MEAM (force field) gives fcc Co(001) (8.8 Å thick) a surface energy σ of 2.1 J/m². Experimentally, Co (Fm-3m) has a mean surface energy of 2.282 J/m² (high temperature, near melting point).